Simulation summary

r2SCAN run on InGaZnO4 (amorphous, low density, 4.75 g/cm³), O atom (neighbours Ga at 1.86 Å (which has 4 O), Ga at 1.87 Å (3 O), Ga at 1.94 Å (4 O); 3.0 Å from the defect) at an O vacancy holding two H (charge +1; as H2; the missing O was bonded to 1 Ga and 2 Zn; nearest metals Ga at 1.8 Å, Zn at 2.6 Å, Zn at 2.8 Å, In at 3.1 Å and Ga at 3.7 Å) (remark: not checked against measurements; a learned potential made the glass; the structure isn't a minimum in HSE06; this form is never the stable one in HSE06) finished: ¹⁷O Fermi contact term = -44.9 MHz, smallest-magnitude principal value of the ¹⁷O hyperfine tensor = -33.2 MHz, ¹⁷O hyperfine principal value (intermediate in magnitude) = -33.5 MHz, principal ¹⁷O hyperfine coupling constant of largest magnitude = -68.0 MHz